With optB88-vdW, we obtain for MoRh intermetallic (space group P4/mmm) a near-Fermi-level density of states (DOS, window half-width ≈ 0.2 eV) of 0.554 states/eV per atom and a ⟨v_F⟩ of 6.960 10⁵ m/s.
With HSE06, we obtain for NiSi2 (space group Fm-3m) (+2% biaxial strain in the (001) plane) a computed energy band gap of 0.00 eV.